First-principles data

Within r2SCAN+rVV10, tris(tert-butoxy)(hydroxy)silane adsorbed on a full inhibitor layer of aniline (bound by aniline → C6H6N* + ½ H2; 2.6 per nm²), less one molecule per cell, on bare Mo(110) (1.54 nm² cell) is found to have a shortest distance from the molecule's O to an inhibitor's H of 2.20 Å, a height of the precursor's Si above the undisturbed layer's top heavy atom of 1.8 Å and a net Bader charge of the adsorbed molecule of -0.15 e.